* wurtzite CdSe (P63mc), (10-10) surface, 18.7 Å film: MS2 (remark: doubtful: it includes the strain energy of another functional's geometry) γ$_{surf}$ 0.3 J m-2
* (0 1 0)-oriented ordered ZnS$_{0.75}$Se$_{0.25}$ surface (#8), 9.6 Å thick film: LDA (remark: doubtful: it includes the strain energy of another functional's geometry) γ$_{surf}$ 0.6 J m-2
* (1 0 1)-oriented Mo$_{3}$W$_{4}$ surface (#139), 9.3 Å thick film: r2SCAN γ$_{surf}$ 3.9 J m-2
* (1 0 0)-oriented ε-InAu$_{3}$ surface, 7.1 Å thick film: SevenNet-0 (machine-learned potential) γ$_{surf}$ 0.4 J m-2
* (0 0 1)-oriented ordered Ge$_{0.5}$Si$_{0.5}$O$_{2}$ surface (#14), 7.1 Å thick film: r2SCAN (remark: doubtful: it includes the strain energy of another functional's geometry) γ$_{surf}$ 1.7 J m-2
* Li2BaSi (Pmmn), (100) surface, 4.7 Å film: PBE γ$_{surf}$ 0.5 J m-2
* (1 1 0)-oriented 3C-aluminum nitride surface, 7.7 Å thick film: PBEsol γ$_{surf}$ 2.4 J m-2
* FeNiZnSn (P4mm), (110) surface, 4.3 Å film: MACE-MPA-0 (machine-learned potential) γ$_{surf}$ 0.6 J m-2
* (0 1 0)-oriented ordered Mg$_{0.8}$Zn$_{0.2}$O surface (#71), 4.2 Å thick film: PBEsol γ$_{surf}$ 1.0 J m-2
* (1 0 0)-oriented WGeSi surface (#107), 4.9 Å thick film: r2SCAN γ$_{surf}$ 2.3 J m-2
* rock-salt NbC (Fm-3m), (001) surface, 13.4 Å film: LDA (remark: doubtful: it includes the strain energy of another functional's geometry) γ$_{surf}$ 1.8 J m-2 [experiment: NbC (Fm-3m): mean surface energy 2.35 J/m²]
* (1 0 0)-oriented GeSiN$_{2}$O surface (#4), 14.4 Å thick film: PBEsol γ$_{surf}$ 1.7 J m-2
* (1 1 0)-oriented Nb$_{2}$Ti$_{3}$N$_{5}$ surface (#139), 6.4 Å thick film: PBE (remark: doubtful: it includes the strain energy of another functional's geometry) γ$_{surf}$ 1.3 J m-2
* Lu2Si2O7 (C2/m), (110) surface, 15.8 Å film: PBEsol γ$_{surf}$ 1.1 J m-2
* (0 0 1)-oriented rutile molybdenum dioxide surface, 5.4 Å thick film: LDA γ$_{surf}$ 1.6 J m-2
* (0 1 0)-oriented ZnHgCdTe$_{3}$ surface (#44), 6.7 Å thick film: WC (remark: doubtful: it includes the strain energy of another functional's geometry) γ$_{surf}$ 0.3 J m-2
* Ba2LaNbO6 (C2/m), (010) surface, 6.1 Å film: PBE γ$_{surf}$ 0.8 J m-2
* auric oxide (Au$_{2}$O$_{3}$) (#43), (0 1 0) surface plane, 9.6 Å thick film: MACE-MPA-0+D3(BJ) (machine-learned potential) γ$_{surf}$ 1.3 J m-2
* MgSiO3 (R3c), (11-20) surface, 9.7 Å film: rigid-ion Morse (force field) γ$_{surf}$ 1.7 J m-2
* (11$\bar{2}$0)-oriented wurtzite indium nitride surface (#186), 7.0 Å thick film: PET-OMAD-S (machine-learned potential) γ$_{surf}$ 1.4 J m-2
* (11$\bar{2}$0)-oriented AlGa$_{2}$BAs$_{4}$ surface (#156), 7.7 Å thick film: PBEsol γ$_{surf}$ 0.5 J m-2
* cadmium tin phosphide (CdSnP$_{2}$) (#156), (11$\bar{2}$0) surface plane, 8.3 Å thick film: PET-OMAD-S (machine-learned potential) γ$_{surf}$ 0.5 J m-2
* (1 0 0)-oriented MoTaC$_{2}$ surface (#44), 7.4 Å thick film: PET-OMAD-S (machine-learned potential) γ$_{surf}$ 3.2 J m-2
* (11$\bar{2}$0)-oriented ordered Hf$_{0.5}$Zr$_{0.5}$Se$_{2}$ surface (#166), 10.0 Å thick film: MACE-MPA-0 (machine-learned potential) γ$_{surf}$ -0.1 J m-2
* (11$\bar{2}$0)-oriented ordered Zr$_{0.5}$Ti$_{0.5}$N surface (#187), 7.7 Å thick film: PET-OMat-S (machine-learned potential) γ$_{surf}$ 2.1 J m-2
* (1 1 0)-oriented NiCoMn$_{2}$ surface (#123), 8.1 Å thick film: PBE (remark: doubtful: it includes the strain energy of another functional's geometry) γ$_{surf}$ 2.4 J m-2
* (11$\bar{2}$0)-oriented ordered Cd$_{0.5}$Zn$_{0.5}$Se$_{0.5}$Te$_{0.5}$ surface (#156), 8.6 Å thick film: MACE-MPA-0 (machine-learned potential) γ$_{surf}$ 0.2 J m-2
* (0 1 0)-oriented CaLiN surface (#62), 7.3 Å thick film: MACE-MPA-0 (machine-learned potential) γ$_{surf}$ 1.0 J m-2
* (0 1 0)-oriented SnIn surface (#67), 6.9 Å thick film: PBE γ$_{surf}$ 0.4 J m-2
* InSn2 (P21), (100) surface, 8.9 Å film: PBE γ$_{surf}$ 0.3 J m-2
* (1 1 0)-oriented chalcopyrite LGSe surface, 4.2 Å thick film: vdW-DF2 (remark: doubtful: it includes the strain energy of another functional's geometry) γ$_{surf}$ 0.4 J m-2
* (0 1 0)-oriented NiRuGe$_{2}$ surface (#26), 12.3 Å thick film: r2SCAN (remark: doubtful: it includes the strain energy of another functional's geometry) γ$_{surf}$ 2.6 J m-2